Relaxed structures from a DFT study of one Ga atom on free-standing monolayer 1H-MoSe2 with a vacancy of one Mo and all its six Se neighbours

They can include metastable forms and reference structures, such as a clean host or a free molecule. Learned potentials proposed many of the starting structures, and made any amorphous part.

A slab (GaMo26Se48, net moment 1 μB), relaxed in r2SCAN+rVV10:
75
Lattice="14.8664 8.5831 0 -14.8664 8.5831 0 0 0 17" pbc="T T F"
Se -1.562 4.759 6.345
Se 1.568 4.769 6.346
Se 9.945 7.562 6.341
Se -8.209 4.745 6.402
Se -4.856 4.673 6.417
Se 4.856 4.691 6.407
Se 8.184 4.732 6.401
Se -9.968 7.603 6.357
Se -6.604 7.605 6.408
Se -3.279 7.641 6.408
Se 6.6 7.613 6.407
Se -0.003 7.724 6.393
Se 3.275 7.654 6.405
Se -8.381 10.46 6.411
Se -4.979 10.508 6.41
Se 4.973 10.516 6.407
Se 8.389 10.462 6.419
Se -1.631 10.625 6.415
Se 1.614 10.628 6.419
Se -3.333 13.441 6.362
Se 3.295 13.439 6.367
Se -2.897 1.686 6.468
Se 2.922 1.719 6.465
Se -0.014 13.797 6.495
Mo 4.779 2.774 8.049
Mo -1.254 3.006 8.044
Mo 1.278 3.007 8.043
Mo 3.244 5.712 8.047
Mo 0.002 5.795 8.048
Mo 11.615 8.218 8.035
Mo -4.767 2.754 8.059
Mo -9.894 5.724 8.052
Mo -6.546 5.676 8.055
Mo -3.24 5.697 8.05
Mo 6.534 5.681 8.053
Mo 9.855 5.698 8.061
Mo -11.624 8.294 8.05
Mo 8.301 8.548 8.052
Mo -8.303 8.551 8.052
Mo -4.955 8.584 8.054
Mo 4.948 8.596 8.053
Mo -1.644 8.67 8.054
Mo 1.638 8.674 8.053
Mo -6.685 11.416 8.055
Mo 6.673 11.425 8.056
Mo -3.318 11.509 8.058
Mo 3.31 11.516 8.055
Mo -0.016 11.65 8.062
Mo -1.957 14.578 8.069
Mo 1.89 14.551 8.055
Se -2.848 1.659 9.643
Se 2.914 1.716 9.632
Se -0.001 13.804 9.635
Se -8.211 4.748 9.706
Se -4.854 4.678 9.694
Se 4.851 4.691 9.693
Se 8.176 4.73 9.713
Se -1.559 4.755 9.746
Se 1.567 4.763 9.744
Se -9.97 7.605 9.745
Se -6.606 7.606 9.699
Se -3.279 7.638 9.697
Se 3.275 7.649 9.697
Se 6.597 7.613 9.697
Se 9.938 7.573 9.746
Se -0.001 7.719 9.71
Se -8.386 10.459 9.694
Se -4.983 10.502 9.7
Se 4.972 10.514 9.701
Se 8.381 10.462 9.693
Se -1.632 10.615 9.701
Se 1.619 10.622 9.695
Se 3.3 13.438 9.74
Se -3.347 13.419 9.754
Ga 12.862 7.681 10.66

A slab (GaMo26Se48, net moment 1 μB), relaxed in r2SCAN+rVV10:
75
Lattice="14.8664 8.5831 0 -14.8664 8.5831 0 0 0 17" pbc="T T F"
Se 8.288 4.788 6.85
Se -3.036 1.756 6.858
Se 3.07 1.777 6.854
Se -1.599 4.604 6.865
Se 1.599 4.607 6.863
Se -4.926 4.718 6.859
Se 4.93 4.723 6.856
Se -8.29 4.789 6.85
Se -6.641 7.636 6.857
Se -3.291 7.599 6.856
Se 0 7.598 6.85
Se 3.293 7.6 6.857
Se 6.642 7.638 6.856
Se -10.086 7.673 6.867
Se 10.082 7.67 6.865
Se -8.313 10.494 6.857
Se -4.933 10.519 6.857
Se -1.623 10.54 6.856
Se 1.624 10.54 6.857
Se 4.936 10.521 6.857
Se 8.32 10.495 6.859
Se -3.188 13.482 6.863
Se 3.181 13.485 6.867
Se -0.002 13.624 6.854
Mo -1.384 2.692 8.5
Mo 1.41 2.693 8.5
Mo -4.845 2.8 8.5
Mo 4.858 2.807 8.5
Mo -6.611 5.709 8.5
Mo -3.271 5.655 8.5
Mo 0 5.655 8.5
Mo 3.274 5.657 8.5
Mo 6.612 5.712 8.5
Mo -9.975 5.762 8.5
Mo 9.971 5.76 8.5
Mo 11.845 8.44 8.5
Mo -11.84 8.469 8.5
Ga -14.841 8.572 8.501
Mo -8.334 8.593 8.5
Mo -4.955 8.585 8.5
Mo -1.638 8.588 8.5
Mo 1.639 8.589 8.5
Mo 4.957 8.586 8.5
Mo 8.336 8.593 8.5
Mo -6.616 11.457 8.5
Mo -3.259 11.507 8.5
Mo 3.26 11.508 8.5
Mo 6.619 11.458 8.5
Mo 0.001 11.56 8.5
Mo -1.626 14.603 8.5
Mo 1.614 14.608 8.5
Se -3.037 1.756 10.142
Se 3.071 1.777 10.146
Se -1.599 4.604 10.135
Se 1.599 4.607 10.137
Se -4.926 4.718 10.141
Se 4.93 4.723 10.144
Se -8.29 4.789 10.149
Se -6.641 7.636 10.143
Se -3.291 7.599 10.144
Se 0 7.598 10.15
Se 3.293 7.6 10.143
Se 6.642 7.638 10.144
Se -10.085 7.673 10.133
Se 10.082 7.67 10.135
Se -8.313 10.494 10.143
Se -4.933 10.519 10.143
Se -1.623 10.54 10.144
Se 1.624 10.54 10.143
Se 4.936 10.52 10.143
Se 8.32 10.495 10.141
Se -3.188 13.482 10.137
Se 3.181 13.485 10.133
Se -0.002 13.624 10.146
Se 8.288 4.788 10.15
